First-principles data

- pyrochlore yttrium hafnate (No. 227), electrons: r2SCAN + spin-orbit coupling Seebeck coefficient S at T = 300 K and doping concentration 1e+18 cm⁻³ -445 uV/K, Seebeck coefficient S at T = 300 K and doping concentration 1e+19 cm⁻³ -252 uV/K, Seebeck coefficient S at T = 300 K and doping concentration 1e+20 cm⁻³ -92 uV/K, Seebeck coefficient S at T = 300 K and doping concentration 1e+21 cm⁻³ -23 uV/K
- monoclinic copper germanium sulphide, electrons: r2SCAN + spin-orbit coupling (remark: The undoped crystal's own electrons and holes change the coefficient by 10 μV/K or more up to 10¹⁸ per cm³ at 600 K and up to 10¹⁹ at 900 K, and the second set's often at heavier doping and lower temperature too. Those values hang on the gap, and on giving electrons and holes the same relaxation time. r2SCAN usually makes a gap too narrow. HSE06 gives these bands a gap of 1.20 eV) Seebeck coefficient S at T = 300 K and doping concentration 1e+18 cm⁻³ -247 uV/K, Seebeck coefficient S at T = 300 K and doping concentration 1e+19 cm⁻³ -97 uV/K, Seebeck coefficient S at T = 300 K and doping concentration 1e+20 cm⁻³ -76 uV/K, Seebeck coefficient S at T = 300 K and doping concentration 1e+21 cm⁻³ -42 uV/K
- AsBi$_3$S$_6$ (No. 36), holes: r2SCAN + spin-orbit coupling (remark: The undoped crystal's own electrons and holes change the coefficient by 10 μV/K or more up to 10¹⁸ per cm³ at 900 K, and the second set's often at heavier doping and lower temperature too. Those values hang on the gap, and on giving electrons and holes the same relaxation time. r2SCAN usually makes a gap too narrow. HSE06 gives these bands a gap of 1.38 eV) Seebeck coefficient S at T = 300 K and doping concentration 1e+18 cm⁻³ 672 uV/K, Seebeck coefficient S at T = 300 K and doping concentration 1e+19 cm⁻³ 474 uV/K, Seebeck coefficient S at T = 300 K and doping concentration 1e+20 cm⁻³ 277 uV/K, Seebeck coefficient S at T = 300 K and doping concentration 1e+21 cm⁻³ 89 uV/K
- GePtSe$_3$ (No. 12), holes: HSE06 + spin-orbit coupling Seebeck coefficient S at T = 300 K and doping concentration 1e+18 cm⁻³ 482 uV/K, Seebeck coefficient S at T = 300 K and doping concentration 1e+19 cm⁻³ 286 uV/K, Seebeck coefficient S at T = 300 K and doping concentration 1e+20 cm⁻³ 111 uV/K, Seebeck coefficient S at T = 300 K and doping concentration 1e+21 cm⁻³ 19 uV/K
- As$_2$BeGe (No. 122), electrons: r2SCAN + spin-orbit coupling (remark: The undoped crystal's own electrons and holes change the coefficient by 10 μV/K or more up to 10¹⁸ per cm³ at 900 K, and the second set's often at heavier doping and lower temperature too. Those values hang on the gap, and on giving electrons and holes the same relaxation time. r2SCAN usually makes a gap too narrow. HSE06 gives these bands a gap of 1.19 eV) Seebeck coefficient S at T = 300 K and doping concentration 1e+18 cm⁻³ -417 uV/K, Seebeck coefficient S at T = 300 K and doping concentration 1e+19 cm⁻³ -227 uV/K, Seebeck coefficient S at T = 300 K and doping concentration 1e+20 cm⁻³ -85 uV/K, Seebeck coefficient S at T = 300 K and doping concentration 1e+21 cm⁻³ -45 uV/K
- In$_2$SSe$_3$Zn (No. 1), holes: HSE06 + spin-orbit coupling Seebeck coefficient S at T = 300 K and doping concentration 1e+18 cm⁻³ 449 uV/K, Seebeck coefficient S at T = 300 K and doping concentration 1e+19 cm⁻³ 263 uV/K, Seebeck coefficient S at T = 300 K and doping concentration 1e+20 cm⁻³ 134 uV/K, Seebeck coefficient S at T = 300 K and doping concentration 1e+21 cm⁻³ 53 uV/K
- CaGeS$_4$Sr (No. 11), electrons: r2SCAN + spin-orbit coupling Seebeck coefficient S at T = 300 K and doping concentration 1e+18 cm⁻³ -504 uV/K, Seebeck coefficient S at T = 300 K and doping concentration 1e+19 cm⁻³ -309 uV/K, Seebeck coefficient S at T = 300 K and doping concentration 1e+20 cm⁻³ -144 uV/K, Seebeck coefficient S at T = 300 K and doping concentration 1e+21 cm⁻³ -73 uV/K
- α-PbO2-type titania, holes: r2SCAN + spin-orbit coupling Seebeck coefficient S at T = 300 K and doping concentration 1e+18 cm⁻³ 646 uV/K, Seebeck coefficient S at T = 300 K and doping concentration 1e+19 cm⁻³ 449 uV/K, Seebeck coefficient S at T = 300 K and doping concentration 1e+20 cm⁻³ 260 uV/K, Seebeck coefficient S at T = 300 K and doping concentration 1e+21 cm⁻³ 112 uV/K
- InPO4 (Pnma), electrons: HSE06 + spin-orbit coupling Seebeck coefficient S at T = 300 K and doping concentration 1e+18 cm⁻³ -379 uV/K, Seebeck coefficient S at T = 300 K and doping concentration 1e+19 cm⁻³ -191 uV/K, Seebeck coefficient S at T = 300 K and doping concentration 1e+20 cm⁻³ -57 uV/K
- Ba$_8$Bi$_4$O$_{17}$ (No. 1), electrons: r2SCAN + spin-orbit coupling (remark: The undoped crystal's own electrons and holes change the coefficient by 10 μV/K or more up to 10¹⁸ per cm³ at 900 K, and the second set's often at heavier doping and lower temperature too. Those values hang on the gap, and on giving electrons and holes the same relaxation time. r2SCAN usually makes a gap too narrow. HSE06 gives these bands a gap of 1.60 eV) Seebeck coefficient S at T = 300 K and doping concentration 1e+18 cm⁻³ -497 uV/K, Seebeck coefficient S at T = 300 K and doping concentration 1e+19 cm⁻³ -300 uV/K, Seebeck coefficient S at T = 300 K and doping concentration 1e+20 cm⁻³ -126 uV/K, Seebeck coefficient S at T = 300 K and doping concentration 1e+21 cm⁻³ -17 uV/K
- As$_4$CdIn$_4$S (No. 160), electrons: HSE06 + spin-orbit coupling Seebeck coefficient S at T = 300 K and doping concentration 1e+18 cm⁻³ -125 uV/K, Seebeck coefficient S at T = 300 K and doping concentration 1e+19 cm⁻³ -40 uV/K
- Bi$_2$Ca$_2$Zn (No. 36), holes: HSE06 + spin-orbit coupling Seebeck coefficient S at T = 300 K and doping concentration 1e+18 cm⁻³ -18 uV/K, Seebeck coefficient S at T = 300 K and doping concentration 1e+19 cm⁻³ -7 uV/K, Seebeck coefficient S at T = 300 K and doping concentration 1e+20 cm⁻³ 45 uV/K
- BiCFO$_3$ (No. 189), electrons: HSE06 + spin-orbit coupling Seebeck coefficient S at T = 300 K and doping concentration 1e+18 cm⁻³ -551 uV/K, Seebeck coefficient S at T = 300 K and doping concentration 1e+19 cm⁻³ -354 uV/K, Seebeck coefficient S at T = 300 K and doping concentration 1e+20 cm⁻³ -166 uV/K, Seebeck coefficient S at T = 300 K and doping concentration 1e+21 cm⁻³ -55 uV/K
- D022 vanadium trialuminide, holes: r2SCAN + spin-orbit coupling (remark: The undoped crystal's own electrons and holes change the coefficient by 10 μV/K or more up to 10²¹ per cm³ at 300 K, up to 10²¹ at 600 K and up to 10²¹ at 900 K, and the second set's often at heavier doping and lower temperature too. Those values hang on the overlap, and on giving electrons and holes the same relaxation time. HSE06 gives these bands no gap) Seebeck coefficient S at T = 300 K and doping concentration 1e+18 cm⁻³ 2 uV/K, Seebeck coefficient S at T = 300 K and doping concentration 1e+19 cm⁻³ 3 uV/K, Seebeck coefficient S at T = 300 K and doping concentration 1e+20 cm⁻³ 9 uV/K, Seebeck coefficient S at T = 300 K and doping concentration 1e+21 cm⁻³ 51 uV/K
- SrCu4As2 (R-3m), electrons: HSE06 + spin-orbit coupling Seebeck coefficient S at T = 300 K and doping concentration 1e+18 cm⁻³ -10 uV/K, Seebeck coefficient S at T = 300 K and doping concentration 1e+19 cm⁻³ -10 uV/K, Seebeck coefficient S at T = 300 K and doping concentration 1e+20 cm⁻³ -11 uV/K, Seebeck coefficient S at T = 300 K and doping concentration 1e+21 cm⁻³ -12 uV/K
- ZrTiO4 (P2/c), electrons: r2SCAN + spin-orbit coupling Seebeck coefficient S at T = 300 K and doping concentration 1e+18 cm⁻³ -680 uV/K, Seebeck coefficient S at T = 300 K and doping concentration 1e+19 cm⁻³ -482 uV/K, Seebeck coefficient S at T = 300 K and doping concentration 1e+20 cm⁻³ -288 uV/K, Seebeck coefficient S at T = 300 K and doping concentration 1e+21 cm⁻³ -128 uV/K